DFT results

HSE06 hybrid DFT predicts that the Ti–H complex (Ti$_\text{Hf}$–H$_\text{i}$) in monoclinic hafnium(IV) oxide (P2$_1$/c) (net spin 1 μB at charge 0 and 0 μB at charge -1, in a metastable form at charge 0) (remark: one charge is never the lowest (negative U); a lower electronic state was found; the host also self-traps holes; such energies were too low in their lab check) has a vertical luminescence energy for valence-band hole capture, initial defect charge -1 of 1.13 eV.